Within r2SCAN ΔSCF on r2SCAN+rVV10 geometries, a surface Ti atom (bonded to 5 O, and to O of the adsorbate; 1.5 Å below the adsorbate-free surface's top heavy atom) beside the adsorbed product of the step O-H* + Ti(OEt)4 → O-Ti(OEt)3* + EtOH on hydroxylated anatase TiO2 (001) facet with 4.7 singly coordinated OH groups per nm² (surface coverage 0.78 nm⁻²) (remark: its lab check passed, but had no case like this; the real surface's full reconstruction is left out; its calibration, in a metal, may not carry over; the product may have lower forms; less sure for a transition metal in a compound) is found to have a Ti 2p3/2 core-level binding energy (CLBE, from the surface's pre-adsorption vacuum level, aligned to one measured peak) of 463.35 eV.